| compound | theory | remark | thermochemical threshold Eth(0 K) [eV] |
|---|---|---|---|
| the gas-phase dissociative electron attachment e⁻ + Mo(EtCp)(CO)2(NO) → Mo(EtCp)(CO)2⁻ + NO | B2GP-PLYP-D3(BJ)//ωB97X-D3(BJ) | not checked against measurements | 2.14 |
| O⁻ + TaO⁺ ion-pair channel of gas-phase TaO₂ under electron impact | CCSD(T)//ωB97X-D3(BJ) | not checked against measurements | 13.26 |
| gas-phase dissociative ionization e⁻ + SiCpH3 → SiCpH2⁺ + H + 2 e⁻ | B2GP-PLYP-D3(BJ)//ωB97X-D3(BJ) | not checked against measurements | 9.88 |
| I⁻ + SiHF₂⁺ ion-pair channel of gas-phase SiHF₂I under electron impact | PBE0-D3(BJ)//ωB97X-D3(BJ) | not checked against measurements | 8.85 |
| the gas-phase dissociative electron attachment e⁻ + GeCpCl3 → GeCl3⁻ + Cp | r2SCAN-D4//ωB97X-D3(BJ) | not checked against measurements | -1.40 |
| gas-phase ion-pair formation e⁻ + Ta(NEt)H3 → Ta(NEt)H2⁺ + H⁻ + e⁻ | B2GP-PLYP-D3(BJ)//ωB97X-D3(BJ) | not checked against measurements | 9.76 |
| the gas-phase dissociative electron attachment e⁻ + SiH2FBr → SiH2Br⁻ + F | ωB97M-V//ωB97X-D3(BJ) | not checked against measurements | 4.46 |
| gas-phase dissociative ionization e⁻ + RhCp(C2H4)2 → Rh(C2H4)2 + Cp⁺ + 2 e⁻ | PBE0-D3(BJ)//ωB97X-D3(BJ) | not checked against measurements | 11.60 |
| gas-phase dissociative ionization e⁻ + NiCp(allyl) → NiCp⁺ + allyl + 2 e⁻ | ωB97M-V//ωB97X-D3(BJ) | not checked against measurements; the double hybrid and the other functionals disagree | 9.74 |
| the gas-phase dissociative ionization e⁻ + Si(CH2SiMe3)F3 → Si(CH2SiMe3)F2⁺ (rearranged) + F + 2 e⁻ | B2GP-PLYP-D3(BJ)//ωB97X-D3(BJ) | not checked against measurements | 12.52 |
| gas-phase dissociative ionization e⁻ + SbHMe2 → SbMe2⁺ + H + 2 e⁻ | B2GP-PLYP-D3(BJ)//ωB97X-D3(BJ) | not checked against measurements | 10.20 |
| electron-induced loss of a singly charged hydrogen cation from gas-phase YHCl₂ leaving neutral YCl₂ and 2 free electrons | CCSD(T)//ωB97X-D3(BJ) | not checked against measurements | 16.62 |
| gas-phase dissociative ionization e⁻ + AlF3(SMe2) → AlF3 + Me2S⁺ + 2 e⁻ | r2SCAN-D4//ωB97X-D3(BJ) | not checked against measurements | 9.74 |
| gas-phase dissociative electron attachment e⁻ + Nb(O)Me3 → NbMe3 + O⁻ | PBE0-D3(BJ)//ωB97X-D3(BJ) | not checked against measurements | 6.48 |
| electron-induced dipolar dissociation of gaseous SnH₂(NH₂)₂ into SnH₂(NH₂)⁺ and NH₂⁻ | CCSD(T)//ωB97X-D3(BJ) | not checked against measurements | 9.37 |
| the gas-phase ion-pair formation e⁻ + In(EtCp)Me2 → InMe2⁺ + EtCp⁻ + e⁻ | r2SCAN-D4//ωB97X-D3(BJ) | not checked against measurements | 6.69 |